Al₃O₃N glass, reaction Al-O + NH3 → Al-NH2 + H-O of one molecule with one Al-O bond, one typical 1.77 Å Al–O bond, bonded neighbours: 3 O and 1 N for the target Al, 3 Al for the outgoing O, whose back-bonds lie at 112° and 114° to the bond by PBE0-D3(BJ) on r²SCAN+rVV10 geometries (remark: a learned potential made the glass; the attacked bond doesn't fully break) => theoretical zone-centre energy gap of the cell at the product geometry 5.52 eV
CaMgSi₂O₆ glass, reaction Mg-O + HF → Mg-F + H-O of one molecule with one Mg-O bond, single typical site, bond length 2.14 Å, first shell of target Mg: 4 O, of leaving O: 1 Si and 3 Mg, angles to the bond at O: 88°, 116°, 133° by PBE0-D3(BJ) on r²SCAN+rVV10 geometries (remark: a learned potential made the glass; the molecule falls apart with no barrier) => theoretical zone-centre energy gap of the cell at the product geometry 6.59 eV
LaAlO₃ glass, reaction La-O + HBr → La-Br + H-O of one molecule with one La-O bond, attack at the La of one LaO8 unit, on a typical 2.43 Å bond whose leaving O is shared by 4 La at 103°, 105° and 110° to it by PBE0-D3(BJ) on r²SCAN+rVV10 geometries (remark: a learned potential made the glass) => theoretical zone-center band gap of the bare supercell before adding the molecule 5.87 eV
Hf₂Si₂O₅N₂ glass, reaction Si-O + HCl → Si-Cl + H-O of one molecule with one Si-O bond, for a representative 1.62 Å bond between the Si under attack (bound to 4 O) and the leaving-group O (bound to 1 Si and 2 Hf, at 125° and 126° to the bond) by PBE0-D3(BJ) on r²SCAN+rVV10 geometries (remark: a learned potential made the glass; the molecule falls apart with no barrier; the attacked bond doesn't fully break) => theoretical zone-centre energy gap of the cell at the product geometry 5.42 eV